Simulation summary

crystal; space group; case; method; remark; theoretical energy gap [eV]
In3AlN3As; Pmm2, No. 25; -; revTPSS; -; 0.00
WMo2STe3Se2; Cm, No. 8; -; rev-vdW-DF2; -; 0.94
Pb5GeSn4; I-4m2, No. 119; under 4 GPa; HISS+SOC; -; 0.00
K2TaRuO6; Fm-3m, No. 225; -; SCAN; not the ground state; 0.00
Ba2CdSb2; Cmc2_1, No. 36; -; B3LYP+SOC; -; 1.16
GaAsO3; R3m, No. 160; -; HSE06; -; 4.32
Li2AgBiS4; I-42m, No. 121; -; r2SCAN+D4; -; 0.71
SrZnOTe; P6_3mc, No. 186; biaxially strained by -1.5% in the (10-10) plane; r2SCANh; -; 3.07